{"formula": "InS", "case": "sheet, bilayer, 180° twist, S above a hollow site", "xc": "PET-OMat-S+D3(BJ) (machine-learned potential)", "binding energy of the two layers [J/m²]": 0.281}
{"formula": "Pd2Fe2CoPtNi2", "sg": "Pmmm, orthorhombic", "case": "periodic 1/1 multilayer", "xc": "MACE-MPA-0 (machine-learned potential)", "bulk modulus [GPa]": 189}
{"formula": "Ti2PdPtGeSi", "sg": "Pmm2, orthorhombic", "case": "periodic 1/1 multilayer", "xc": "PBE", "formation energy [eV per atom]": -0.8}
{"formula": "Bi2Te3", "case": "sheet, two layers, parallel, Te over Te", "xc": "LDA", "ionization potential [eV]": 5.3}
{"formula": "NbCrAlC", "sg": "P63mc, hexagonal", "xc": "PET-OMat-S (machine-learned potential)", "volume [Å³ per atom]": 13}
{"formula": "HfGeSi4C6", "sg": "P3m1", "case": "2 + 2 superlattice", "xc": "PBE", "density [g/cm³]": 5.143, "mean distance to the nearest neighbour [Å]": 1.928, "lattice constant a [Å]": 3.193, "lattice constant c [Å]": 31.85, "mean distance from Ge to its 4 nearest neighbours [Å]": 1.983, "mean distance from Hf to its 4 nearest neighbours [Å]": 2.122}
{"formula": "CoNiCu", "sg": "P3m1, trigonal", "xc": "PBEsol", "formation energy [eV per atom]": 0.1}
{"formula": "LiScSeS", "sg": "P3m1, trigonal", "case": "periodic 4/4 multilayer", "xc": "PET-MAD-S 1.6 (machine-learned potential)", "volume [Å³ per atom]": 23}
{"formula": "B2S2Te", "case": "sheet, bilayer, 0° twist, S over deeper-lying S", "xc": "PBE+D3(BJ)", "work function [eV]": 3.7}
{"formula": "Pt2GeSi", "sg": "Pmc21", "xc": "r²SCAN", "density [g/cm³]": 12.90, "mean distance to the nearest neighbour [Å]": 2.431, "lattice constant a [Å]": 3.660, "lattice constant b [Å]": 6.057, "lattice constant c [Å]": 5.700, "mean distance from Pt to its 6 nearest neighbours [Å]": 2.564}
{"formula": "Bi2SeTe2", "case": "sheet, 180°-twisted bilayer, Te-on-Te stacking", "xc": "PBE+D3(BJ)", "ionization potential [eV]": 5.2}
{"formula": "InGaS2", "case": "sheet, bilayer, one layer rotated by 180°, S directly above Ga", "xc": "PET-OMat-S+D3(BJ) (machine-learned potential)", "binding energy of the two layers [J/m²]": 0.281}
{"formula": "KNaLi2Cl2I2", "sg": "R3m, rhombohedral", "case": "periodic 1/1 multilayer", "xc": "r2SCAN+D3(BJ)", "hole mass (harmonic mean over directions) [m_e]": 0.843}
{"formula": "HfZrSO", "sg": "P3m1, trigonal", "case": "periodic 1/1 multilayer", "xc": "PBEsol", "density [g/cm³]": 9.212, "mean distance to the nearest neighbour [Å]": 2.414, "lattice constant a [Å]": 3.180, "lattice constant c [Å]": 6.540, "mean distance from Zr to its 6 nearest neighbours [Å]": 2.476, "mean distance from Hf to its 6 nearest neighbours [Å]": 2.444}
{"formula": "V2NbCN2", "sg": "Amm2", "xc": "LDA", "density of states within about 0.4 eV of the Fermi level [states/eV per atom]": 0.381}
{"formula": "Mo2W2S4Se3Te", "sg": "Pm, monoclinic", "case": "periodic 2/2 multilayer", "xc": "GFN1-xTB (tight binding)", "remark": "doubtful: it relaxed to a cell whose proportions differ from the given one's by over 8%", "mean electron effective mass [electron masses]": 1.01}
{"formula": "CoNiSi4", "sg": "R-3m, rhombohedral", "xc": "PBEsol", "formation energy [eV per atom]": -0.6}
{"formula": "BaPbHfSnO6", "sg": "P4mm, tetragonal", "case": "periodic 1/1 multilayer", "xc": "vdW-DF-cx", "mean electron effective mass [electron masses]": 0.40}
{"formula": "ZrWSSe3", "sg": "P3m1, trigonal", "case": "periodic 4/4 multilayer", "xc": "rVV10", "density of states within about 0.4 eV of the Fermi level [states/eV per atom]": 0.217}
{"formula": "NaAgAu2O2", "sg": "Cmme", "case": "1 + 1 superlattice", "xc": "SevenNet-l3i5 (machine-learned potential)", "shear modulus (Hill average) [GPa]": 3.17, "Young's modulus (Hill average) [GPa]": 9.33, "Poisson's ratio (Hill average)": 0.469, "longitudinal speed of sound in a polycrystal [km/s]": 2.608, "transverse speed of sound in a polycrystal [km/s]": 0.626, "elastic Debye temperature [K]": 79.73}
{"formula": "TaSSe", "case": "sheet", "xc": "PBE+D3(BJ)", "remark": "doubtful", "work function [eV]": 5.7}
{"formula": "SiGeC6", "sg": "P-4m2", "case": "1 + 1 superlattice", "xc": "PBE", "formation energy [eV per atom]": 0.6}
{"formula": "ZnIn2S4", "case": "sheet, bilayer, 0° twist, S over deeper-lying S", "xc": "PBE+D3(BJ)", "remark": "doubtful", "density of states within about 0.2 eV of the Fermi level [states/eV per atom]": 0.109}
{"formula": "Si3Ge3Sn2", "sg": "Pm, monoclinic", "case": "periodic 1/1 multilayer", "xc": "MACE-MPA-0 (machine-learned potential)", "formation energy [eV per atom]": 0.1}
{"formula": "MoTe2", "case": "sheet, bilayer, 180° twist, Te above a hollow site", "xc": "LDA", "electron affinity [eV]": 4.1}
{"formula": "SiGe", "sg": "Pmma", "case": "2 + 2 superlattice", "xc": "Tersoff (force field)", "volume [Å³ per atom]": 21}
{"formula": "Ni2SnBi", "sg": "P-3m1, trigonal", "case": "periodic 4/4 multilayer", "xc": "MACE-MPA-0 (machine-learned potential)", "formation energy [eV per atom]": -0.1}
{"formula": "bcc V", "xc": "PBE", "lattice constant a [Å]": 2.997, "density [g/cm³]": 6.285, "mean distance to the nearest neighbour [Å]": 2.595, "mean distance from V to its 8 nearest neighbours [Å]": 2.595, "measured": "a = 3.039 Å (bcc), density = 6110 kg/m³, or 6.11 g/cm³ (bcc, 292 K)"}
{"formula": "Ni3Sn2Bi2", "sg": "Cm", "xc": "PET-OMat-S (machine-learned potential)", "formation energy [eV per atom]": -0.1}
{"formula": "Bi2Se3", "case": "sheet, two layers, turned 180°, Se over Bi", "xc": "PBE+D3(BJ)", "lattice constant a [Å]": 4.122, "mean distance to the nearest neighbour [Å]": 2.899, "height between the outermost atoms [Å]": 16.68, "spacing of the two layers' centres [Å]": 9.655}
{"formula": "Li2SrTaNbO7", "sg": "I4mm, tetragonal", "case": "periodic 1/1 multilayer", "xc": "SevenNet-0 (machine-learned potential)", "formation energy [eV per atom]": -2.7}
{"formula": "Mg4S2TeSe", "sg": "R3m, rhombohedral", "case": "periodic 1/1 multilayer", "xc": "PBEsol", "density [g/cm³]": 2.953, "mean distance to the nearest neighbour [Å]": 2.507, "lattice constant a [Å]": 4.173, "lattice constant c [Å]": 41.16, "mean distance from Te to its 4 nearest neighbours [Å]": 2.717, "mean distance from Se to its 4 nearest neighbours [Å]": 2.565}